According to GGA-PBEsol, ScNiC₂ (Amm2) has a transverse speed of sound in a polycrystal of 4.537 km/s and an elastic Debye temperature of 688.8 K.

According to GGA-PBEsol, Ba₂C₃ (Pnnm) has a transverse speed of sound in a polycrystal of 1.876 km/s and an elastic Debye temperature of 222.6 K.

According to GGA-PBEsol, Y₂CuAg (Amm2) has a transverse speed of sound in a polycrystal of 1.499 km/s and an elastic Debye temperature of 179.5 K.

At the GGA-PBEsol level, MgNb₂S₆ (C2/m) shows a transverse speed of sound in a polycrystal of 1.968 km/s and an elastic Debye temperature of 223.9 K.